Formula; Symmetry; Theory; Remark; Result
ordered Ga0.75Al0.25P0.75Sb0.25; Amm2; GGA-PBEsol; doubtful: the gap is so narrow that the bands may be crossed or inverted; calculated band gap Eg 0.05 eV
Ti2TaAl3; Cmmm; GGA-PBEsol; -; enthalpy of formation -0.36 eV per atom